## polar orthorhombic (Pca21) Hf0.5Zr0.5O2, (101) film at -2% biaxial strain, one quasi-random Hf16Zr16O64 cell
r2SCAN+rVV10 results
effective coordination number of Hf: 6.8
mean bond length of Hf: 2.119 Å
effective coordination number of Zr: 6.8
mean bond length of Zr: 2.131 Å
effective coordination number of O: 3.4
mean bond length of O: 2.123 Å

## β-Si3N4 (P63/m), Re on Si's site, in its lowest form at each charge
DFT-HSE06 results
remark: not checked against measurements
lowest principal value of the elastic dipole (positive if it expands the crystal) (charge -1, Fermi level at the valence band top): 5.3 eV
middle principal value of the elastic dipole (positive if it expands the crystal) (charge -1, Fermi level at the valence band top): 17.1 eV
highest principal value of the elastic dipole (positive if it expands the crystal) (charge -1, Fermi level at the valence band top): 18.3 eV